Computed values

| formula | space group | system | functional | remark | result |
|---|---|---|---|---|---|
| gas-phase reaction W(CO)5(NH3) → W(CO)4(NH3) + CO | - | - | a collision-limit estimate on CCSD(T)//PBE0-D3(BJ) | not checked against measurements | log₁₀ of the upper-bound high-pressure-limit rate coefficient in s⁻¹ at 200 °C 0.3; log₁₀ of the upper-bound high-pressure-limit rate coefficient in s⁻¹ at 300 °C 3.4; log₁₀ of the upper-bound high-pressure-limit rate coefficient in s⁻¹ at 400 °C 5.6 |
| zincblende SiC | - | K_i, at the energy minimum of the migration path | DFT (r2SCAN) | not checked against measurements | ΔV_rel (q = +1, EF = EV) 20.2 Å^3; relaxation volume in charge state +1 with the Fermi level at the conduction band minimum 19.7 Å^3 |
| O vacancy with 2 N in place of 2 O beside it near the interface of SiO2 on the polar faces of GaN | - | Ga-face (0001) GaN/a-SiO2 interface 1, 0.7 Å into the SiO2 | DFT (r2SCAN) | one site in one model; shallow levels aren't counted; involves a charge at which two N have bonded as N2 or its anion; the defect moves or rebonds away from this site; includes a wider rearrangement of the stack; its depth differs with its charge | stable defect charge at EF − EV = 0, with EV that of GaN 3 e; stable charge state at the CBM of GaN 0.00 e |
| α-cristobalite SiO2(101) with 4.9 single silanols per nm² | - | reaction O-GaEt2* + O → O-GaEt(CH2CH2)* + OH (hydrogen abstraction by a radical; following O-H* + GaEt3 → O-GaEt2* + C2H6; the grafted Ga is bonded to one O and one OH of the surface), 1.63 nm² cell | RPBE//r²SCAN+rVV10 | not checked against measurements | final-state energy with the by-product desorbed, referenced to the isolated reactants -0.54 eV |
| amorphous ternary oxide containing indium and zinc in a mole ratio of 5 to 1 | - | O atom (bonded to 3 In; 3.30 Å from the defect) at an O vacancy holding one H (charge -1; as H on metal; the missing O was bonded to 3 In; nearest metals In at 1.7 Å, In at 1.9 Å, In at 2.3 Å, Zn at 3.0 Å and In at 3.8 Å) | DFT (r2SCAN) | not checked against measurements; a learned potential made the glass; it may ionize in a larger cell; metals trap two of the electrons, and in HSE06 such forms are almost never as stable as charge +1; without the cell's charged background, about 0.2 eV higher per unit of positive charge; with the core hole its sign may differ | initial-state O 1s binding energy relative to the average for oxygen in the defect-free film -0.62 eV; O 1s binding energy shift in the initial-state approximation, relative to the same atom without the defect -0.09 eV |
| Si in place of one N atom 2.1 Å below the TiN(100) surface | - | - | r²SCAN+rVV10 on rescaled rev-vdW-DF2 geometries | the same calculation in rev-vdW-DF2 missed its lab check on pure metals; reference state: run without spin, though it may be magnetic | impurity segregation energy, E(this site) − E(same site type 4.3 Å deep) -0.32 eV |
| AlN(0001) surface with spectator H adatoms away from the reaction site | - | reaction C2H5* → H* + C2H4(g) (β-hydride elimination; the group's β H atom goes to a surface Al atom that is two bonds from its site) at two neighbouring top atoms (Al-C2H5 and Al-H), H adatoms at 0.75 per surface atom, 1.00 nm² cell | r²SCAN+rVV10 | not checked against measurements | forward reaction barrier, Ea,fwd 1.02 eV; Eb,rev referenced to the adsorbed products 0.02 eV; maximum uphill energy along the full pathway through desorption, from any state to any later one 2.12 eV |
| amorphous ternary oxide containing gallium and zinc in a mole ratio of 1 to 1 | - | Zn atom (bonded to 4 O; 2.92 Å from the defect) at an O vacancy holding one H (charge +1; as H on metal; the missing O was bonded to 2 Ga and 1 Zn; nearest metals Ga at 1.8 Å, Zn at 2.1 Å, Ga at 2.8 Å, Zn at 2.9 Å and Ga at 3.2 Å) | DFT (r2SCAN) | not checked against measurements; a learned potential made the glass; without the cell's charged background, about 0.2 eV higher per unit of positive charge; with the core hole its sign may differ | initial-state Zn 1s binding energy relative to the average for zinc in the defect-free film -0.36 eV; Zn 1s binding energy shift in the initial-state approximation, relative to the same atom without the defect -0.01 eV |
| F adatom layer on the (100) face of rhodium | - | cell cross-section 1.16 nm^2 | rev-vdW-DF2 | - | electron work function at a surface coverage of 7.7 nm⁻² 6.92 eV; mean Bader charge per adsorbate at 7.7 per nm² -0.56 e; electron work function at a surface coverage of 10.3 nm⁻² 7.23 eV; mean Bader charge per adsorbate at 10.3 per nm² -0.53 e; electron work function at a surface coverage of 13.8 nm⁻² 7.66 eV; mean Bader charge per adsorbate at 13.8 per nm² -0.52 e |
| α-Al2O3 | R-3c | F on O's site next to Zr on Al's site, charge -2, atom: Zr with 5 O at 2.10 to 2.47 Å, 1 F at 2.20 Å and 1 Al at 2.60 Å, part of the defect | DFT (r2SCAN) | - | ground-state Bader charge of Zr 1.28 e |
| bixbyite In2O3 | Ia-3 | Se on O's site, net spin 0 μB at charge +6 and 1 μB at charge +5 | hybrid DFT (HSE06) | it has rearranged away from the named sites; one charge is never the lowest (negative U); an unsure charge correction; one vibration describes it poorly; the host also self-traps holes; such barriers missed their lab check, and real ones can be far lower | classical hole trapping barrier from configuration-coordinate potential energy curves, defect charge +5 before capture 0.62 eV |
| Si(GeH3)(OH)2–GeH3 + H2O (aqueous Si–Ge cleavage, SiGe cluster model) | - | 6 additional explicit water molecules, pure water, associative mechanism | LC-ωPBE-D3(BJ)/SMD//B3LYP-D4 | this method missed its lab check; in ωB97M-V/SMD it lies below a neighboring minimum, so is no barrier from that side | ΔG(separated reactants → H-transfer TS3) at 25 °C 49.8 kJ/mol |